crystal, system, method, remark, "vertical transition level relative to the a-Al2O3 valence band maximum, q = 0 → -1 [eV]", E_relax after vertical transition (0 → -1) [eV], mass-weighted distortion ΔQ (0/-1) [amu^½ Å]
H interstitial near the amorphous Al2O3/amorphous SiO2 interface, "on the a-SiO2 side, 1.5 Å from interface 2, bonds: 1 O at charge +1, 1 Al at charge -1", HSE06 hybrid DFT, one site in one model; a metastable level; its depth differs with its charge; this method missed its lab check; includes rebonding, 5.19, 3.37, 7.9